Calculated properties

Compound & Case & Theory & Remark & log10(net TOF / s⁻¹) at 150 °C, without competing reactions & log10(net TOF / s⁻¹) at 250 °C, without competing reactions & log10(net TOF / s⁻¹) at 350 °C, without competing reactions & log10(net TOF / s⁻¹) at 450 °C, without competing reactions \\
\hline
methyl-functionalized amorphous SiO2 (model of SiOCH) with 2.8 Si-CH3/nm² and 1.4 OH/nm² & reaction Si(nBu)(OH)3 → C4H11O3Si* + H* (by O-H scission, opening one of the surface's Si-O bonds; Si(nBu)(OH)3 = butyltrihydroxysilane), A = 1.45 nm², P = 10 Pa & transition-state theory on HSE06-D3(BJ)//r²SCAN+rVV10 & r2SCAN+rVV10 missed its lab check on sticking probabilities; one patch of a glass that a learned potential made; the product can fall back, so it assumes a further step that takes 1 s; the slab may have a lower form & 1.1 & -1.1 & -3.4 & -5.0 \\